Calculated properties

HSE06 on r2SCAN geometries gives an O atom (bonded to 1 In and 3 Ga; 3.97 Å from the defect) at interstitial H (charge -1; as a hydroxyl; nearest metals Ga at 2.5 Å, Ga at 2.5 Å, Ga at 2.5 Å, Ga at 2.6 Å and In at 2.8 Å) in amorphous In-Ga oxide (In:Ga = 1:2) (remark: such values missed their lab check; a learned potential made the glass; metals trap two of the electrons, and in HSE06 such forms are almost never as stable as charge +1; includes a lasting rearrangement of the glass; the sign means little, as η is near 1) a ¹⁷O NMR quadrupolar coupling parameter C_Q of 2.27 MHz. r²SCAN predicts that an O atom (bonded to 1 In, 1 Ga and 1 Zn at 1.89 to 2.09 Å) in a-In–Ga–Zn–O with cation ratio In:Ga:Zn = 2:3:1 (defect-free, melt-quenched sample 7) (remark: such values missed their lab check; a learned potential made the glass) has a ¹⁷O NMR quadrupolar coupling parameter C_Q of -3.96 MHz and a quadrupolar asymmetry of 0.73. r²SCAN gives an O atom (bonded to 3 Ga; 2.82 Å from the defect) at an O vacancy holding one H (charge -1; as H on metal; the missing O was bonded to 2 Ga and 1 Zn; nearest metals Ga at 1.6 Å, Zn at 2.0 Å, Ga at 2.9 Å, Zn at 3.0 Å and Zn at 3.3 Å) in amorphous Ga-Zn mixed oxide with a molar Ga-to-Zn ratio of 1:5 (remark: such values missed their lab check; a learned potential made the glass; metals trap two of the electrons, and in HSE06 such forms are almost never as stable as charge +1) a ¹⁷O NMR quadrupolar coupling parameter C_Q of 5.79 MHz and a quadrupolar asymmetry of 0.43. r²SCAN predicts that an O atom (bonded to 2 Ga and 2 Zn; to 2 Ga and 1 Zn without the defect; 2.35 Å from the defect) at an O vacancy with one H 2.4 Å away (charge -1; as H on metal; the missing O was bonded to 3 Ga; the metals nearest to the vacant site are Ga at 1.4 Å, Zn at 2.0 Å, Ga at 2.3 Å, Zn at 3.0 Å and Ga at 3.2 Å) in a-In–Ga–Zn–O with cation ratio In:Ga:Zn = 1:2:1 (remark: such values missed their lab check; a learned potential made the glass; metals trap two of the electrons, and in HSE06 such forms are almost never as stable as charge +1) has a ¹⁷O NMR quadrupolar coupling parameter C_Q of -3.85 MHz and a quadrupolar asymmetry of 0.65.